DFT results

With r²SCAN on HSE06 geometries, we obtain for the point defect Ni_Si in Si (charge +1, spin 1/2, about C3v symmetry, nucleus: Si with 1 Ni at 2.28 Å and 3 Si at 2.36 Å, 2.28 Å from the atom with the most spin) (remark: sensitive to the k-mesh; the isotropic part lacks core polarization) an isotropic ²⁹Si hyperfine coupling a of -95.2 MHz and an axial ²⁹Si hyperfine coupling b (A∥ = a + 2b) of -25.6 MHz.
Calculations on C_N-V_N in β-Si₃N₄ (charge +1, spin 1/2, on the N site with 3 Si at a mean 1.74 Å and the N site with 3 Si at a mean 1.74 Å, about C1 symmetry, nucleus: Si with 3 N at 1.73 to 1.75 Å and 1 C at 1.82 Å, 1.82 Å from the atom with the most spin) with r²SCAN on HSE06 geometries (remark: this charge is never the stable one; the isotropic part lacks core polarization) yield an isotropic ²⁹Si hyperfine coupling a of 35.7 MHz and an axial ²⁹Si hyperfine coupling b (A∥ = a + 2b) of -1.09 MHz.
Calculations on C_Si-Oᵢ in alpha-quartz SiO₂ (space group #154) (charge +1, spin 1/2, about C1 symmetry, nucleus: Si with 4 O at 1.61 Å, 3.2 Å from the atom with the most spin) with HSE06 (remark: the isotropic part lacks core polarization) yield an isotropic ²⁹Si hyperfine coupling a of 0.36 MHz and an axial ²⁹Si hyperfine coupling b (A∥ = a + 2b) of -0.36 MHz.
With PBEsol on HSE06 geometries, we obtain for the point defect Oᵢ in 4H-SiC (space group #186) (4H polytype, charge +1, spin 1/2, about Cs symmetry, nucleus: Si with 4 C at 1.86 to 1.89 Å, 4.41 Å from the atom with the most spin, mean of 2 alike) (remark: the isotropic part lacks core polarization) an isotropic ²⁹Si hyperfine coupling a of -13.9 MHz and an axial ²⁹Si hyperfine coupling b (A∥ = a + 2b) of -1.66 MHz.